| formula | symmetry | case | method | remark | result |
|---|---|---|---|---|---|
| SiS2-type beryllium bromide | - | B(Be), with 25% boron | HSE06@PBE | - | net spin moment of the cell 1 μB; largest spin moment on one atom 0.149 μB |
| orthorhombic Zr2TaRuO8 | Imm2 | - | GGA-PBEsol | - | calculated band gap 0.00 eV |
| Pt4S4TeSe3 | - | Ga(Pt) (next to 3 S and 3 Se) in a sheet, with 8.33% gallium | GGA-PBEsol | - | height between the outermost atoms 2.785 Å; mean distance from the doped site to its 6 nearest neighbours 2.547 Å; change in area per atom -0.560 % |
| orthorhombic Ta2WSi6 | C222 | (001) slab, film thickness 13.0 Å | GGA-PBE | doubtful: it includes the strain energy of another functional's geometry | surface energy 2.25 J/m2 |